First-principles data

trigonal W₂CoNi₂Si₄ (P3m1, trigonal); SCAN (remark: doubtful: it includes the strain energy of another functional's geometry); ΔH_f: -0.01 eV per atom
monoclinic W₄CuAgGa₂ (Pm, monoclinic); hybrid DFT (HSE06); ΔH_f: 0.20 eV per atom
monoclinic SnSeS (P2/m, monoclinic); DFT (r2SCAN); ΔH_f: -0.22 eV per atom
tetragonal Fe₅PtPdNi₃ (P4mm, tetragonal); PET-OMat-S (machine-learned potential); ΔH_f: -0.07 eV per atom
cubic Ni₇Mg (Fm3̄m, cubic); TM; ΔH_f: 0.00 eV per atom
Ta3CdN (Cmcm); DFT-PBEsol; ΔH_f: -0.44 eV per atom
rhombohedral Mn₃Zn (R3̄m, rhombohedral); DFT-PBEsol; ΔH_f: 0.06 eV per atom
orthorhombic Fe₂Mn₃Pt₂Ni (Amm2, orthorhombic); DFT-PBEsol; ΔH_f: -0.01 eV per atom
orthorhombic caesium lead bromide; DFT-PBEsol; ΔH_f: -1.43 eV per atom
orthorhombic GaBPAs (Pmm2, orthorhombic); hybrid DFT (HSE06); ΔH_f: -0.16 eV per atom
BaAu4Sb2 (R-3m); DFT-PBEsol; ΔH_f: -0.36 eV per atom
orthorhombic ordered AgSn₀.₅Ge₀.₅Te₂ (Fmm2, orthorhombic); vdW-DF2; ΔH_f: -0.06 eV per atom
trigonal VMo₅N₃ (P3m1, trigonal); mBEEF (remark: doubtful: it includes the strain energy of another functional's geometry); ΔH_f: -0.30 eV per atom
rhombohedral NaLiTiTeO₆ (R3, rhombohedral); SevenNet-l3i5 (machine-learned potential); ΔH_f: -1.97 eV per atom
monoclinic sodium hydroselenide (C2/m, monoclinic); N12 (remark: doubtful: it includes the strain energy of another functional's geometry); ΔH_f: -0.44 eV per atom; vs observed: NaHSe (II, R-3m): formation enthalpy -27.8 kcal/mol
hexagonal Pu₂Ni (P6̄2m, hexagonal); PET-OMat-S (machine-learned potential) (remark: not the ground state); ΔH_f: -0.11 eV per atom